Simulation summary

- Si–N bond cleavage in the silicon oxynitride cluster model Si(OSiH3)3-NHSiH3 by H2F3⁻ in aqueous solution, 3 additional explicit water molecules, 1 M etchant, associative mechanism: ωB97M-V/SMD//B3LYP-D4 (remark: this method missed its lab check) ΔE_elec of the product complex vs. separated reactants -116.2 kJ/mol